Compound, Case, Method, Remark, Result
CH3CH2OH on the (111) surface of iridium precovered with 7.8 CO species per nm², surface cell area 1.03 nm², rev-vdW-DF2, "the layer rearranges into a higher form than its reference, and a lower one may exist", net adsorbate charge (Bader partitioning of the electron density) 0.13 e; work function shift upon adsorption -0.66 eV; top harmonic vibrational frequency of the adsorbed species 3557 cm-1
NH2NH adsorbed on Mo(110) precovered with 1.1 PhMe per nm², 1.75 nm² cell, rev-vdW-DF2, -, net adsorbate charge (Bader partitioning of the electron density) -0.52 e; work function shift upon adsorption -0.38 eV; top harmonic vibrational frequency of the adsorbed species 3337 cm-1
"C adatom on O-precovered, Si-terminated TaSi2(10-12) (5.9 O/nm²)", surface cell area 1.53 nm², rev-vdW-DF2, the surface itself rearranges, net adsorbate charge (Bader partitioning of the electron density) -2.40 e; work function shift upon adsorption 0.06 eV; top harmonic vibrational frequency of the adsorbed species 756 cm-1
c-CCH(O)CH2CH2CHCHCH2CH2/Rh(100), -, rev-vdW-DF2, -, net adsorbate charge (Bader partitioning of the electron density) -0.65 e; ΔΦ (after minus before adsorption) at one adsorbate per 1.16 nm² -1.08 eV; top harmonic vibrational frequency of the adsorbed species 2991 cm-1
SiH2Cl2 adsorbed on Si-terminated Mo3Si(110) precovered with 17.7 Mo per nm², 1.35 nm² cell, rev-vdW-DF2, an adsorbed state may be short-lived; it may split as it lands, net adsorbate charge (Bader partitioning of the electron density) -0.18 e; work function shift upon adsorption -0.64 eV; top harmonic vibrational frequency of the adsorbed species 2173 cm-1